{"compound": "hydroxylated (101) face of α-cristobalite SiO2 with 4.9 OH nm⁻² present as single silanols", "system": "band of the bend of OH bonded to Hf and Si (one mode per cell) at the reacting site before the step O-HfBr3* + H2O → O-HfBr2(OH)* + HBr (earlier: HfBr4 binds at O-H and loses Br as HBr), in-plane cell area of 1.6 nm²", "method": "rev-vdW-DF2", "remark": "such values missed their lab check in r2SCAN+rVV10", "harmonic vibrational frequency [cm^-1]": 1130}
{"compound": "gas-phase reaction ZnMe(OEt) → ZnHMe + MeCHO", "method": "transition-state theory on r2SCAN-D4//PBE0-D3(BJ)", "remark": "not checked against measurements", "log10 k_uni (s⁻¹) in the high-pressure limit at 200 °C": -1.1, "log10 k_uni (s⁻¹) in the high-pressure limit at 300 °C": 1.5}
{"compound": "hydroxylated monoclinic ZrO2(-111) surface (4.5 bridging OH/nm²)", "system": "O atom (bonded to C, and to Zr of the surface) of intact adsorbed acetone, adsorbate coverage of 0.75 per nm²", "method": "HSE06 ΔSCF on r2SCAN+rVV10 geometries", "remark": "not checked against measurements; a bond of the surface opens", "core-level O 1s binding-energy shift (relative to O bonded to C in gaseous acetone) [eV]": -2.57}
{"compound": "amorphous SiO2 capacitor with Ru(0001) electrodes and 1.1 excess O atoms per nm²", "system": "added O atom (bonded to 4 Ru at 1.91 to 1.93 Å; 3.5 Å into the electrode from the electrode's outer plane) at interstitial O (3.5 Å into the electrode from the electrode's outer plane) in a stack", "method": "PBEsol ΔSCF on r2SCAN geometries", "remark": "atoms' shifts narrowly missed their lab check; one small model of the interface; the shift's zero is unsure by a few tenths of an eV; includes this model's interface dipole", "O 1s core-level shift (CLS) referenced to the average binding energy 3 to 5.5 Å from the metal in amorphous SiO2 with the defect absent [eV]": -0.21, "O 1s ΔBE, initial-state part (ref. mean line 3–5.5 Å from the metal in defect-free a-SiO2) [eV]": 2.36, "final-state binding-energy shift ΔE_final of O 1s w.r.t. the site average in pristine a-SiO2 at a distance of 3 to 5.5 Å from the metal [eV]": -2.57}
{"compound": "non-crystalline In–Ga–Zn oxide with [In]:[Ga]:[Zn] = 4:1:1", "system": "O atom (bonded to 2 In and 1 Ga; to 3 In and 1 Ga without the defect; 3.48 Å from the defect) at an O vacancy holding one H (charge -1; as H on metal; the missing O was bonded to 4 In; nearest metals In at 1.8 Å, In at 2.1 Å, In at 2.5 Å, In at 2.5 Å and Ga at 3.4 Å)", "method": "DFT (r2SCAN)", "remark": "such values missed their lab check; a learned potential made the glass; it may ionize in a larger cell; metals trap two of the electrons, and in HSE06 such forms are almost never as stable as charge +1", "C_Q(¹⁷O) [MHz]": 3.84, "η (EFG)": 0.76}
{"compound": "Pt(CH2CHCH2)2 + SiCl(CH3)3 → Pt(CH2CHCH2)Cl + Si(CH2CHCH2)(CH3)3 (gas-phase ligand exchange)", "method": "ωB97M-V//ωB97X-D3(BJ)", "remark": "not checked against measurements; part of the path wasn't followed, so the barrier may be higher", "298 K enthalpy of the transition structure for elementary step 2 of 2 on the singlet PES relative to infinitely separated reactants [kJ mol⁻¹]": 114.0}
{"compound": "amorphous In-Ga-Zn oxide (In:Ga:Zn = 3:1:1)", "system": "O atom (bonded to 4 In; 2.84 Å from the defect) at interstitial H (charge -1; as H on metal; nearest metals In at 1.8 Å, In at 2.2 Å, In at 2.8 Å, Ga at 3.6 Å and In at 3.6 Å)", "method": "HSE06 on r2SCAN geometries", "remark": "such values missed their lab check; a learned potential made the glass; the structure isn't a minimum in HSE06; usually not the lowest form at this charge; includes a lasting rearrangement of the glass", "C_Q(¹⁷O) [MHz]": 1.96}
{"compound": "OH-terminated m-HfO2(-111) (terminal OH: 2.3 nm⁻², bridging OH: 2.3 nm⁻²)", "system": "surface Hf atom (bonded to 6 O, and to N of the adsorbate; 1.6 Å below the adsorbate-free surface's top heavy atom) beside the adsorbed product of the step O-Ta(NMe2)4* + H2O → O-Ta(NMe2)3(OH)* + HNMe2 (earlier: Ta(NMe2)5 binds at O-H and loses NMe2 as HNMe2), adsorbate coverage of 0.76 per nm²", "method": "r2SCAN ΔSCF on r2SCAN+rVV10 geometries", "remark": "its lab check passed, but had no case like this; its calibration, in a metal, may not carry over; the product may have lower forms; less sure for a transition metal in a compound", "Hf 4f7/2 core-level binding energy (CLBE, from the surface's pre-adsorption vacuum level, aligned to one measured peak) [eV]": 21.23}